DFT-r2SCAN gives C diffusion along the Σ13 (431)[-111] symmetric tilt grain boundary in fcc Cu (remark: this method missed its lab check) a migration activation energy E$_m$ of the C interstitial along [$\bar{1}$11] of 0.82 eV and a migration activation energy E$_m$ of the C interstitial along [2$\bar{5}$7] of 1.10 eV. RPBE predicts that diffusion of C along the fcc Ag Σ5 (210)[001] symmetric tilt GB (remark: the same calculation in r2SCAN missed its lab check) has a migration activation energy E$_m$ of the C interstitial along [001] of 0.26 eV and a migration activation energy E$_m$ of the C interstitial along [1$\bar{2}$0] of 0.31 eV. RPBE gives C diffusion along the coincidence interface of Mo(110) with N-terminated wurtzite AlN(000-1) (matched at 6:5 surface cells, rotated by 19.5°, AlN strained by 1.4% and -0.6%) (remark: the same calculation in r2SCAN missed its lab check; an idealized interface; some host atoms leave their sites in the lowest form) a migration activation energy E$_m$ of the C interstitial along [$\bar{1}$11] of 1.82 eV and a migration activation energy E$_m$ of the C interstitial along [1$\bar{1}$2] of 1.82 eV.